Calculated properties

Si dangling bond back-bonded to three Si atoms near the HfO₂/Si(001) interface, 0.6 Å into the Si from interface 1, the upper (001) face of Si against HfO2, total charge 0, reaction: Si-F + H2O → Si-OH + HF by r2SCAN+rVV10 (remark: one path at one site in one model; the bonds that change differ from those named; an end point may not be fully relaxed; the path dips below its end; not checked against measurements) → energy of the final state relative to the neutral passivated site alone and H2O in the gas 0.02 eV